First-principles data

Compound & Theory & r(Cr-I), leaving ligand, reactant geometry [Å] & Σ(Wiberg-Mayer bond orders) to the leaving ligand & Relaxed force constant of the breaking bond [N/m] & sum of Bader atomic charges over the leaving ligand in the reactant [e] & non-ZPE-corrected dissociation energy to fragments in their unrelaxed geometries [kJ/mol] \\
\hline
gas-phase reaction CrO2I2 → CrO2I + I & PBE0-D3(BJ) & 2.460 & 0.94 & 188 & -0.26 & 217 \\